At the DFT-PBEsol level, V₂Ti₂O₇ (vanadium titanium oxide) (No. 12) shows a density of states within about 0.4 eV of the Fermi energy of 0.474 states/eV per atom, a degree of spin polarisation around EF of 92.75 % and a maximum local spin moment of 1.534 Bohr magnetons.
At the r²SCAN-L level, a neutral missing tin atom (next to 6 Co) in intermetallic CoCuSn₂ (No. 187) (32-atom cell) shows a density of states within about 0.4 eV of the Fermi energy of 0.734 states/eV per atom.
At the DFT (LDA) level, mercury on the indium site (6-fold site) in intermetallic In₇Sn₃ (No. 186) (1 in 28) shows a density of states within about 0.4 eV of the Fermi energy of 0.508 states/eV per atom.
According to DFT-HSE06, a neutral missing silicon atom in Sr₃Pd₇Si₂ (strontium palladium silicide) (No. 12) (36-atom cell) has a density of states within about 0.4 eV of the Fermi energy of 0.294 states/eV per atom.
According to r²SCAN+SOC, a neutral missing palladium atom (site 4 of 6) in intermetallic Pd₉GaSn₂ (No. 107) (24-atom cell) has a density of states within about 0.4 eV of the Fermi energy of 0.377 states/eV per atom.
At the DFT-HSE06 level, carbon on the oxygen site in SrCu₇O₁₂ (strontium copper oxide) (No. 204) (1 in 24) (remark: doubtful: the cells may differ in a second way, such as a distortion that only some of them made, so their differences needn't come from the stated change) shows a density of states within about 0.4 eV of the Fermi energy of 0.146 states/eV per atom.
According to DFT-HSE06, Ag substituting for In (6-fold site) in SrIn5 (F-43m) (1 in 20) (remark: doubtful) has a density of states within about 0.4 eV of the Fermi energy of 0.429 states/eV per atom.
At the rev-vdW-DF2 level, TaWS₄ (tantalum tungsten sulfide) (No. 59) shows a density of states within about 0.4 eV of the Fermi energy of 0.449 states/eV per atom.
At the DFT-PBEsol level, intermetallic RuPt₇Al₈ (No. 221) (remark: doubtful) shows a density of states within about 0.4 eV of the Fermi energy of 0.402 states/eV per atom and a mixing energy relative to RuAl and PtAl in the Pm3̄m structure of -16.49 meV atom⁻¹.
According to DFT-r2SCAN, zirconium on the vanadium site in intermetallic VW (No. 221) (1 in 16) has a density of states within about 0.4 eV of the Fermi energy of 0.904 states/eV per atom.
At the DFT-PBEsol level, indium on the tin site in intermetallic Sc₃Pd₂NiSn₃ (No. 157) (1 in 9) shows a density of states within about 0.4 eV of the Fermi energy of 0.378 states/eV per atom.
At the SG4 level, HfSeTe (No. 8) shows a density of states within about 0.4 eV of the Fermi energy of 0.215 states/eV per atom.